Simulation summary

Calculations on ZrNbN2 in P4/mmm with HSE12s (remark: doubtful: the cell and its end members may not have kept one structure) yield a mixing energy relative to ZrN and NbN in the Fm-3m structure of 24.39 meV atom⁻¹.
Calculations on Zr3NbN4 in Pm-3m with DFT (PBEsol) (remark: doubtful: the cell and its end members may not have kept one structure) yield a mixing energy relative to ZrN and NbN in the Fm-3m structure of 12.80 meV atom⁻¹.